Computed values

PBEsol gives trigonal Zn2CdMgS4 [P3m1] ((0001) plane strained biaxially by +1%) an energy relative to the unstrained cell of 1.291 meV/atom and a mean in-plane stress, positive in tension of 1.111 GPa. PET-OMAD-S (machine-learned potential) predicts that hafnon (hafnium(IV) silicate) (+3% shear deformation between [110] and [001]) has an energy relative to the unstrained cell of 3.240 meV/atom and a shear stress of 3.234 GPa. r2SCAN predicts that monoclinic GeSi7 [C2/m] ((010) plane strained biaxially by +0.75%) has an energy relative to the unstrained cell of 1.493 meV/atom and a mean in-plane stress, positive in tension of 1.588 GPa. GFN1-xTB (tight binding) predicts that Co3PtSi4 [R3] (+3.6% shear strain between [0001] and [1-100]) has an energy relative to the unstrained cell of 3.058 meV/atom and a shear stress of 2.110 GPa. PET-MAD-S 1.6 (machine-learned potential) predicts that cubic gallium monophosphide (+4.5% shear deformation between [110] and [001]) has an energy relative to the unstrained cell of 8.172 meV/atom and a shear stress of 2.900 GPa. PET-OMat-S (machine-learned potential) predicts that rhombohedral Ga4InN5 [R3m] ((0001) plane strained biaxially by +1.5%) has an energy relative to the unstrained cell of 5.919 meV/atom and a mean in-plane stress, positive in tension of 4.896 GPa. modified Tersoff (force field) predicts that hexagonal diamond elemental silicon [P6_3/mmc] ([0001] axis strained uniaxially by +1.6%) has an energy relative to the unstrained cell of 3.000 meV/atom and a uniaxial stress, positive in tension of 2.996 GPa. MACE-MPA-0 (machine-learned potential) gives trigonal Zn2SSe [P3m1] ((0001) plane strained biaxially by +2%) an energy relative to the unstrained cell of 6.824 meV/atom and a mean in-plane stress, positive in tension of 2.409 GPa. PBEsol gives BaSrTi2O6 [Fm-3m] (+1.5% uniaxial strain along [111]) an energy relative to the unstrained cell of 2.483 meV/atom and a uniaxial stress, positive in tension of 4.332 GPa. PET-OMat-S (machine-learned potential) gives cubic cobalt(II) aluminate [Fd-3m] ([110] axis strained uniaxially by -1.2%) an energy relative to the unstrained cell of 1.014 meV/atom and a uniaxial stress, positive in tension of -2.790 GPa. LDA predicts that MgCd3Te4 [Cm] (-1.2% biaxial strain in the (010) plane) has an energy relative to the unstrained cell of 1.868 meV/atom and a mean in-plane stress, positive in tension of -0.740 GPa. SevenNet-0 (machine-learned potential) predicts that tetragonal Sn2PbSrO6 [I-42m] ([110] axis strained uniaxially by -1%) has an energy relative to the unstrained cell of 0.810 meV/atom and a uniaxial stress, positive in tension of -1.877 GPa. LDA predicts that Ge2Sc2Te5 [P-3m1] (-1.2% biaxial strain in the (0001) plane) has an energy relative to the unstrained cell of 2.401 meV/atom and a mean in-plane stress, positive in tension of -1.201 GPa. PET-OMat-S (machine-learned potential) gives rhombohedral FeNi3 [R-3m] ((11-20) plane strained biaxially by +0.5%) an energy relative to the unstrained cell of 0.614 meV/atom and a mean in-plane stress, positive in tension of 1.758 GPa. PBE+D4 predicts that tetragonal In5As4Sb [I-4m2] (+1.5% shear deformation between [100] and [001]) has an energy relative to the unstrained cell of 0.633 meV/atom and a shear stress of 0.467 GPa. CHGNet 0.3.0 (machine-learned potential) predicts that rhombohedral ZrHfCN [R3m] ((10-10) biaxial strain, ε_∥ = -3.6%, ε_⊥ = 0) has an energy relative to the unstrained cell of 56.95 meV/atom and a mean in-plane stress, positive in tension of -22.84 GPa. PBE gives monoclinic NiRuGe2 [P2_1] ((010) biaxial strain, ε_∥ = +3%, ε_⊥ = 0) an energy relative to the unstrained cell of 23.17 meV/atom and a mean in-plane stress, positive in tension of 8.313 GPa. CHGNet 0.3.0 (machine-learned potential) gives L10 FeNi ([001] axis strained uniaxially by -1.5%) an energy relative to the unstrained cell of 0.281 meV/atom and a uniaxial stress, positive in tension of -0.498 GPa. PBE+D3(BJ) predicts that trigonal Al4TeSe2S [P3m1] ([1-100] axis strained uniaxially by -1.6%) has an energy relative to the unstrained cell of 1.694 meV/atom and a uniaxial stress, positive in tension of -1.338 GPa. SCAN predicts that tetragonal lead disulfide [I4/mcm] ((100) plane strained biaxially by +0.5%) has an energy relative to the unstrained cell of 0.245 meV/atom and a mean in-plane stress, positive in tension of 0.345 GPa. MACE-MPA-0 (machine-learned potential) predicts that cristobalite-type boron orthophosphate (uniaxial ε_[110] = -1.5%, ε_⊥ = 0) has an energy relative to the unstrained cell of 0.846 meV/atom and a uniaxial stress, positive in tension of -1.611 GPa. SevenNet-0 (machine-learned potential) gives LiNiP2O7 [C2] (-1.6% biaxial strain in the (100) plane) an energy relative to the unstrained cell of 2.205 meV/atom and a mean in-plane stress, positive in tension of -2.038 GPa. Stillinger-Weber (force field) gives trigonal HgCdS2 [P3m1] ([11-20] axis strained uniaxially by -2%) an energy relative to the unstrained cell of 2.785 meV/atom and a uniaxial stress, positive in tension of -1.782 GPa. r2SCAN gives orthorhombic AlIn2As2Sb [Imm2] (uniaxial ε_[001] = +2.4%, ε_⊥ = 0) an energy relative to the unstrained cell of 4.213 meV/atom and a uniaxial stress, positive in tension of 1.961 GPa.